CoCu [P$\bar{6}$m2] by WC => density of states within about 0.2 eV of the Fermi energy 1.022 states/eV per atom, ⟨v$_F$⟩ 3.205 10⁵ m/s, DOS spin polarization near E$_F$ -67.56 %, maximum site-projected spin moment 1.715 μB
Mn3CuZn4 [Cmmm] by PBEsol => density of states within about 0.2 eV of the Fermi energy 0.662 states/eV per atom, DOS spin polarization near E$_F$ -46.56 %, maximum site-projected spin moment 2.717 μB
AuAgCo$_2$ [P$\bar{6}$m2], +0.75% uniaxial strain along [1-100] by r2SCAN => density of states within about 0.2 eV of the Fermi energy 0.633 states/eV per atom, DOS spin polarization near E$_F$ -56.08 %, maximum site-projected spin moment 2.050 μB
rock-salt gallium arsenide by PBEsol => density of states within about 0.2 eV of the Fermi energy 0.577 states/eV per atom, ⟨v$_F$⟩ 9.401 10⁵ m/s
ordered PbGe$_{0.5}$Sn$_{0.5}$ [P3m1] by revPBE => density of states within about 0.2 eV of the Fermi energy 0.226 states/eV per atom
selenium [Pm$\bar{3}$m], at 1 GPa by PBE => density of states within about 0.2 eV of the Fermi energy 0.503 states/eV per atom, ⟨v$_F$⟩ 15.79 10⁵ m/s, enthalpy relative to the C2/m phase 7.85 meV per atom
PdPtSi$_2$ [Pmn2$_1$], -1% biaxial strain in the (010) plane by LDA => density of states within about 0.2 eV of the Fermi energy 0.249 states/eV per atom, ΔE vs. the undeformed cell 2.590 meV per atom, mean biaxial stress (tension positive) -2.890 GPa
Ni4GeSi3 [Pm], +0.8% biaxial strain in the (001) plane by PBE => density of states within about 0.2 eV of the Fermi energy 0.290 states/eV per atom, ΔE vs. the undeformed cell 1.238 meV per atom, mean biaxial stress (tension positive) 1.980 GPa
AlB3N3Sb [Pmm2] by PBE+D3(BJ) (remark: doubtful) => density of states within about 0.2 eV of the Fermi energy 0.116 states/eV per atom
Hf$_2$GeSiTe$_2$ [P$\bar{4}$m2], +3% biaxial strain in the (001) plane, other dimensions held by r2SCAN (remark: doubtful: it relaxed to a cell whose proportions differ from the given one's by over 8%) => density of states within about 0.2 eV of the Fermi energy 0.207 states/eV per atom, ΔE vs. the undeformed cell 26.62 meV per atom, mean biaxial stress (tension positive) 5.753 GPa
MgSnH3 [Cmcm] by PBE => density of states within about 0.2 eV of the Fermi energy 0.160 states/eV per atom
ferric oxide [R$\bar{3}$c], -1.5% biaxial strain in the (0001) plane by WC => density of states within about 0.2 eV of the Fermi energy 0.767 states/eV per atom, DOS spin polarization near E$_F$ -99.43 %, maximum site-projected spin moment 0.895 μB; vs lab value: unstrained Fe2O3 (hematite, R-3c): ordered moment 4.9 μB (for Fe, bulk)